DFT results

| compound | case | method | remark | log10 of the prefactor of the reaction from the adsorbed state in s⁻¹ at 250 °C | log10 of the surface reaction rate constant relative to the adsorbed state, k in s⁻¹, T = 250 °C |
|---|---|---|---|---|---|
| pristine Ru(0001) | reaction RuO4 → RuO4* (between the inhibitors) at a full inhibitor layer of butanoic acid (bound by nPrCOOH → C4H7O2* + ½ H2; 6.3 per nm²), less one molecule per cell,, 10 Pa gas pressure, 1.57 nm² cell | transition-state theory on r2SCAN+rVV10 | not checked against measurements; from a constrained structure, not a true saddle; the adsorbed precursor is ionized, so this holds only at about one per cell; the inhibitors move aside, over an unknown barrier; the top may be a constrained point on the way into the layer; with estimated vibrations | 12.1 | 6.4 |
| a-SiO2 with 4.1 F/nm² | reaction F* + Hf(MeCp)2Me(OMe) → Me* + Hf(MeCp)2F(OMe) (Hf(MeCp)2Me(OMe) = methoxo(methyl)bis(methylcyclopentadienyl)hafnium), 10 Pa gas pressure, 1.45 nm² cell | transition-state theory on r2SCAN+rVV10 | this method missed its lab check on sticking probabilities; a lower path may exist; one patch of a glass that a learned potential made; the adsorbed molecule has a nearly broken bond; the slab has a lower form; with estimated vibrations | 13.1 | 0.6 |